DFT results

Ge,Ce:Hf0.5Zr0.5O2, orthorhombic Pbcn, 3.12% Ge + 3.12% Ce on cation sites, fully relaxed, single Hf15Zr15GeCeO64 SQS by r²SCAN+rVV10 → effective coordination of Ge atoms 5.9, average length of bonds to Ge 1.931 Å, effective coordination of Hf atoms 5.8, average length of bonds to Hf 2.082 Å, effective coordination of Zr atoms 5.8, average length of bonds to Zr 2.095 Å
Ge-doped monoclinic Hf0.75Zr0.25O2 (P21/c) with 6.25% of cation sites substituted, fully relaxed, single Hf23Zr7Ge2O64 SQS by r²SCAN+rVV10 → effective coordination of Ge atoms 5.6, average length of bonds to Ge 1.925 Å, effective coordination of Hf atoms 6.5, average length of bonds to Hf 2.119 Å, effective coordination of Zr atoms 6.6, average length of bonds to Zr 2.128 Å